underdense amorphous InGaZnO4 of density 5.24 g/cm³, Ga atom (neighbours O at 1.83, 1.84 and 1.89 Å; H at 1.59 Å; nearest metal Zn at 3.09 Å; 1.59 Å from the defect) at an O vacancy holding one H (charge -1; as H on metal; the missing O was bonded to 2 In, 1 Ga and 1 Zn; nearest metals Zn at 1.8 Å, Ga at 1.9 Å, In at 2.0 Å, In at 2.6 Å and In at 3.8 Å) by r²SCAN ΔSCF (remark: not checked against measurements; a learned potential made the glass; it may ionize in a larger cell; metals trap two of the electrons, and in HSE06 such forms are almost never as stable as charge +1; without the cell's charged background, about 0.2 eV higher per unit of positive charge) -> Ga 2p chemical shift in binding energy, referenced to the average of all Ga sites in the defect-free film -0.22 eV